{"compound": "cubic CO₂ (carbon dioxide)", "space_group": "Pa3̄, No. 205", "method": "CAM-B3LYP", "computed band-gap energy Eg (CAM-B3LYP) [eV]": 11.62}